We ran PBEsol on HSE06 geometries on a Si_{Hf}-N_{i} pair in monoclinic HfO2 (charge 0, spin 1/2, about C1 symmetry, nucleus: Hf with 6 O at 2.03 to 2.21 Å and 1 N at 2.32 Å, 2.32 Å from the atom with the most spin) (remark: this charge is never the stable one; the isotropic part lacks core polarization) and found that its isotropic ¹⁷⁷Hf hyperfine coupling a is -10.1 MHz and its axial ¹⁷⁷Hf hyperfine coupling b (A∥ = a + 2b) is -0.93 MHz.